DFT results

Crystal & Space group & Case & Theory & Result \\
\hline
K$_2$LiInAs$_2$ & Cmce & - & PBEsol+D3(BJ) & calculated E$_g$^dir 0.638 eV \\
La2Rh3Zn & R-3m & neutral La-on-Rh antisite, 24-atom cell & r2SCAN+rVV10+SOC & near-Fermi-level density of states (DOS, window half-width ≈ 0.4 eV) 0.539 states/eV per atom \\
Pd6Au5In & Immm & (001) surface, 18.7 Å film & PBEsol & electron work function 5.30 eV \\
(110) BaSrTe$_2$ surface & P4/mmm & 10.2 Å film & MS0 & surface energy γ 0.28 J m⁻² \\